## tetragonal Li2BaS2 (lithium barium sulfide) [I4/mmm, #139]
r²SCAN results
in-plane (ab) hole effective mass: 2.4 m_e
hole effective mass along the c axis: 0.49 m_e

## C10H2N4O8Pb3 [C2/c]
r2SCAN+rVV10 results
m_h* (4° from c): 3.0 m_e
hole effective mass along the b axis: 15 m_e
hole effective mass m_h* at 4° from the (100) normal: 20 m_e

## triclinic PbAuO2 (lead gold oxide) [P-1, #2]
r²SCAN results
hole mass 23° off [1−10]: 0.45 m_e
hole mass 17° off [10−1]: 0.87 m_e
hole mass 25° off [110]: 2.4 m_e

## monoclinic Li2In2SiS6 [Cc, #9]
r²SCAN results
hole mass 18° off the a-axis: 1.2 m_e
hole effective mass along the b axis: 1.4 m_e
effective mass of holes at 18° to the ab-plane normal: 2.3 m_e

## monoclinic RbGdW2O8 (rubidium gadolinium tungsten oxide) [C2/c, #15]
r²SCAN results
m_h* (13° from c): 3.2 m_e
hole effective mass m_h* at 13° from the (100) normal: 6.6 m_e
hole effective mass along the b axis: 32 m_e

## orthorhombic TlCeCuS3 (thallium cerium copper sulfide) [Cmcm, #63]
r²SCAN results
hole effective mass along the a axis: 1.1 m_e
hole effective mass along the b axis: 2.7 m_e
hole effective mass along the c axis: 6.1 m_e

## orthorhombic K5I4Cl [Immm, #71]
r2SCAN+rVV10 results
hole effective mass along the a axis: 0.92 m_e
hole effective mass along the b axis: 3.2 m_e
hole effective mass along the c axis: 18 m_e

## monoclinic IOCl [P21/c, #14]
r2SCAN+rVV10 results
hole effective mass along the b axis: 1.9 m_e
hole mass 13° off the a-axis: 2.5 m_e
effective mass of holes at 13° to the ab-plane normal: 4.6 m_e

## K2UGeS4 [P2/m]
r2SCAN+rVV10 results
hole effective mass along the b axis: 0.64 m_e

## monoclinic Li4NiWO6 (lithium nickel tungsten oxide) [C2, #5]
r2SCAN+U results
hole mass 2° off [101]: 1.8 m_e
hole effective mass along the b axis: 2.8 m_e
hole mass 3° off [10−1]: 7.5 m_e

## tetragonal CuMg30MnO32 (copper magnesium manganese oxide) [P4/mmm, #123]
r2SCAN+U results
in-plane (ab) hole effective mass: 8.9 m_e

## monoclinic Cs2Ag2ZrSe2S2 [C2, #5]
r2SCAN+rVV10 results
hole mass 9° off [10−1]: 0.54 m_e
hole mass 9° off [101]: 0.77 m_e

## orthorhombic GdSeAt [Pmmn, #59]
r2SCAN+rVV10 results
hole effective mass along the c axis: 0.69 m_e
hole effective mass along the b axis: 0.87 m_e
hole effective mass along the a axis: 1.1 m_e

## monoclinic ThBr3Cl [C2/m, #12]
r2SCAN+rVV10 results
hole mass 19° off the a-axis: 0.99 m_e
hole effective mass along the b axis: 1.2 m_e
effective mass of holes at 19° to the ab-plane normal: 4.4 m_e

## rhombohedral CsNa2Cu3As2 (cesium sodium copper arsenide) [R-3m, #166]
r²SCAN results
in-plane (ab) hole effective mass: 0.36 m_e
hole effective mass along the c axis: 1.6 m_e

## Cs(NH3)OH [P21/c]
r2SCAN+rVV10 results
hole effective mass m_h* at 3° from the (100) normal: 12 m_e
hole effective mass along the b axis: 21 m_e
m_h* (3° from c): 31 m_e

## rhombohedral CaAg2(CO3)2 [R-3, #148]
r²SCAN results
in-plane (ab) hole effective mass: 5.1 m_e
hole effective mass along the c axis: 12 m_e

## RbSrPSe4 [P21/m]
r2SCAN+rVV10 results
hole effective mass along the b axis: 0.37 m_e
m_h* along [10−1]: 7.0 m_e
hole mass 18° off [101]: 13 m_e

## NaZnAsS3 [P21/m]
r2SCAN+rVV10 results
hole effective mass along the b axis: 0.48 m_e
effective mass of holes at 6° to the ab-plane normal: 1.5 m_e
hole mass 6° off the a-axis: 10 m_e

## tetragonal Ba2Ca2Sb2S [I4/mmm, #139]
r2SCAN+rVV10 results
in-plane (ab) hole effective mass: 0.60 m_e
hole effective mass along the c axis: 0.43 m_e

## monoclinic NaYZnSe3 (sodium yttrium zinc selenide) [P21/m, #11]
r2SCAN+rVV10 results
hole mass 3° off [101]: 0.48 m_e
hole effective mass along the b axis: 1.1 m_e
hole mass 11° off [10−1]: 2.9 m_e

## β-Y2NCl3
r²SCAN results
hole effective mass along the b axis: 0.90 m_e

## triclinic Mn3Sn(PO4)6 [P1, #1]
r2SCAN+U results
m_h* along [101]: 18 m_e
effective hole mass at 17 degrees from the direction perpendicular to the a–c plane: 38 m_e

## tetragonal Sr2AlHO3 [I4mm, #107]
r²SCAN results
in-plane (ab) hole effective mass: 0.87 m_e